WAu (Pm-3m) by WC (remark: doubtful: it includes the strain energy of another functional's geometry) -> enthalpy of mixing ΔH_mix with respect to pure Im-3m gold and Im-3m tungsten 746.8 meV atom⁻¹